Computed values

- Fe5RhPd2 (space group I4/mmm): SCAN+rVV10 density of states within about 0.2 eV of the Fermi energy 0.869 states/eV per atom, spin polarization near the Fermi level -66.80 %, largest atomic spin magnetic moment 3.067 Bohr magnetons
- C2H5N7O4 (space group P21/c, no. 14), at 1.5 GPa: CHGNet 0.3.0+D3(BJ) (machine-learned potential) (remark: doubtful: it relaxed to a cell whose proportions differ from the given one's by over 8%) lowest optical-branch frequency at the BZ center (negative for an imaginary mode) 29.93 cm-1